DFT results

[r²SCAN with spin–orbit coupling] potassium zinc phosphate [No. 33], free holes (remark: The holes are so heavy that they may hop rather than move in bands, which the calculation assumes): peak τ-scaled power factor σS²/τ at 300 K = 7.5 ×10¹⁰ W/(m K² s), peak τ-scaled power factor σS²/τ at 600 K = 7.6 ×10¹⁰ W/(m K² s), peak τ-scaled power factor σS²/τ at 900 K = 6.9 ×10¹⁰ W/(m K² s)
[HSE06 with spin–orbit coupling] RbBiSiS₄ [No. 14], free holes: peak τ-scaled power factor σS²/τ at 300 K = 14 ×10¹⁰ W/(m K² s), peak τ-scaled power factor σS²/τ at 600 K = 19 ×10¹⁰ W/(m K² s), peak τ-scaled power factor σS²/τ at 900 K = 22 ×10¹⁰ W/(m K² s)
[HSE06 with spin–orbit coupling] monoclinic LaTaO4 [P21/c], electrons: peak τ-scaled power factor σS²/τ at 300 K = 20 ×10¹⁰ W/(m K² s), peak τ-scaled power factor σS²/τ at 600 K = 39 ×10¹⁰ W/(m K² s), peak τ-scaled power factor σS²/τ at 900 K = 53 ×10¹⁰ W/(m K² s)
[HSE06 with spin–orbit coupling] MgCd4S5 [R3m], holes: peak τ-scaled power factor σS²/τ at 300 K = 6.1 ×10¹⁰ W/(m K² s), peak τ-scaled power factor σS²/τ at 600 K = 21 ×10¹⁰ W/(m K² s), peak τ-scaled power factor σS²/τ at 900 K = 40 ×10¹⁰ W/(m K² s)
[r²SCAN with spin–orbit coupling] SmMgIn [P-62m], electrons (remark: The undoped crystal's own electrons and holes change the coefficient by 10 μV/K or more up to 10²¹ per cm³ at 300 K, up to 10²¹ at 600 K and up to 10²¹ at 900 K, and the second set's often at heavier doping and lower temperature too. Those values hang on the overlap, and on giving electrons and holes the same relaxation time. r2SCAN can close a real gap. In the DFT code and without spin-orbit coupling, HSE06 gives these bands no gap): peak τ-scaled power factor σS²/τ at 300 K = 2.9 ×10¹⁰ W/(m K² s), peak τ-scaled power factor σS²/τ at 600 K = 9.2 ×10¹⁰ W/(m K² s), peak τ-scaled power factor σS²/τ at 900 K = 14 ×10¹⁰ W/(m K² s)
[r²SCAN with spin–orbit coupling] CsCuZrSe₃ [No. 63], free holes (remark: The undoped crystal's own electrons and holes change the coefficient by 10 μV/K or more up to 10¹⁹ per cm³ at 600 K and up to 10¹⁹ at 900 K, and the second set's often at heavier doping and lower temperature too. Those values hang on the gap, and on giving electrons and holes the same relaxation time. r2SCAN usually makes a gap too narrow. HSE06 gives these bands a gap of 0.95 eV): peak τ-scaled power factor σS²/τ at 300 K = 6.2 ×10¹⁰ W/(m K² s), peak τ-scaled power factor σS²/τ at 600 K = 13 ×10¹⁰ W/(m K² s), peak τ-scaled power factor σS²/τ at 900 K = 18 ×10¹⁰ W/(m K² s)
[r²SCAN with spin–orbit coupling] La(CN2)F [Cmcm], electrons: peak τ-scaled power factor σS²/τ at 300 K = 3.9 ×10¹⁰ W/(m K² s), peak τ-scaled power factor σS²/τ at 600 K = 10 ×10¹⁰ W/(m K² s), peak τ-scaled power factor σS²/τ at 900 K = 16 ×10¹⁰ W/(m K² s)
[HSE06 with spin–orbit coupling] rubidium metaarsenite [No. 57], CB electrons: peak τ-scaled power factor σS²/τ at 300 K = 20 ×10¹⁰ W/(m K² s), peak τ-scaled power factor σS²/τ at 600 K = 34 ×10¹⁰ W/(m K² s), peak τ-scaled power factor σS²/τ at 900 K = 42 ×10¹⁰ W/(m K² s)
[HSE06 with spin–orbit coupling] hafnium germanate [No. 141], free holes: peak τ-scaled power factor σS²/τ at 300 K = 31 ×10¹⁰ W/(m K² s), peak τ-scaled power factor σS²/τ at 600 K = 54 ×10¹⁰ W/(m K² s), peak τ-scaled power factor σS²/τ at 900 K = 63 ×10¹⁰ W/(m K² s)
[HSE06] TlTbS2 [R-3m], electrons: maximum power factor divided by relaxation time at 300 K with a Seebeck coefficient magnitude of at least 100 μV/K = 17 ×10¹⁰ W/(m K² s)
[r²SCAN with spin–orbit coupling] AlSiS [No. 166], CB electrons (remark: The undoped crystal's own electrons and holes change the coefficient by 10 μV/K or more up to 10¹⁸ per cm³ at 900 K, and the second set's often at heavier doping and lower temperature too. Those values hang on the gap, and on giving electrons and holes the same relaxation time. r2SCAN usually makes a gap too narrow. HSE06 gives these bands a gap of 1.47 eV): peak τ-scaled power factor σS²/τ at 300 K = 13 ×10¹⁰ W/(m K² s), peak τ-scaled power factor σS²/τ at 600 K = 32 ×10¹⁰ W/(m K² s), peak τ-scaled power factor σS²/τ at 900 K = 55 ×10¹⁰ W/(m K² s)
[HSE06 with spin–orbit coupling] BaCaAs2O7 [P-1], electrons: peak τ-scaled power factor σS²/τ at 300 K = 2.8 ×10¹⁰ W/(m K² s), peak τ-scaled power factor σS²/τ at 600 K = 7.8 ×10¹⁰ W/(m K² s), peak τ-scaled power factor σS²/τ at 900 K = 14 ×10¹⁰ W/(m K² s)
[HSE06 with spin–orbit coupling] Zn₃Al₂SeS₅ [No. 146], CB electrons: peak τ-scaled power factor σS²/τ at 300 K = 9.8 ×10¹⁰ W/(m K² s), peak τ-scaled power factor σS²/τ at 600 K = 28 ×10¹⁰ W/(m K² s), peak τ-scaled power factor σS²/τ at 900 K = 44 ×10¹⁰ W/(m K² s)
[r²SCAN with spin–orbit coupling] NbCoSn [F-43m], electrons (remark: The undoped crystal's own electrons and holes change the coefficient by 10 μV/K or more up to 10¹⁹ per cm³ at 900 K, and the second set's often at heavier doping and lower temperature too. Those values hang on the gap, and on giving electrons and holes the same relaxation time. HSE06 gives these bands a gap of 1.41 eV): peak τ-scaled power factor σS²/τ at 300 K = 20 ×10¹⁰ W/(m K² s), peak τ-scaled power factor σS²/τ at 600 K = 59 ×10¹⁰ W/(m K² s), peak τ-scaled power factor σS²/τ at 900 K = 93 ×10¹⁰ W/(m K² s)
[HSE06 with spin–orbit coupling] MgZnSe2 [R3m], holes: peak τ-scaled power factor σS²/τ at 300 K = 8.0 ×10¹⁰ W/(m K² s), peak τ-scaled power factor σS²/τ at 600 K = 24 ×10¹⁰ W/(m K² s), peak τ-scaled power factor σS²/τ at 900 K = 46 ×10¹⁰ W/(m K² s)
[HSE06 with spin–orbit coupling] KPO3NH3 [P21/c], electrons: peak τ-scaled power factor σS²/τ at 300 K = 3.1 ×10¹⁰ W/(m K² s), peak τ-scaled power factor σS²/τ at 600 K = 8.7 ×10¹⁰ W/(m K² s), peak τ-scaled power factor σS²/τ at 900 K = 16 ×10¹⁰ W/(m K² s)